Computed values

compound  system  theory  result
second transition state for hydrolysis of the In–As bond in the InAs cluster model In(OH)2(H2O)-AsH2 in water  4 further explicit waters, in pure water, hydrolysis; at this point: In-As breaks  B3LYP-D4/C-PCM  In-As distance (bond to the leaving group) 3.515 Å; magnitude of the imaginary frequency 41 cm-1
intermediate in the aqueous cleavage of the In-As bond of In(OH)2(H2O)-AsH2 (a cluster model of InAs) by water  no further explicit waters, etchant at 1 mol/L, hydrolysis; at this point: with the bond whole and no new group other than water on the metal  B3LYP-D4/C-PCM  In-As distance (bond to the leaving group) 2.801 Å